First-principles data

[DFT-r2SCAN] a-InGaZnO4 cooled at a rate of 3 × 10¹² K/s, O atom (bonded to 2 In and 1 Ga; 3.50 Å from the defect) at an O vacancy (charge +2; the missing O was bonded to 3 In; nearest metals In at 2.3 Å, In at 2.6 Å, In at 2.7 Å, Ga at 2.8 Å and Ga at 3.1 Å) (remark: such values missed their lab check; a learned potential made the glass): NQCC C_Q for ¹⁷O = 4.77 MHz, electric-field-gradient (EFG) asymmetry η = 0.37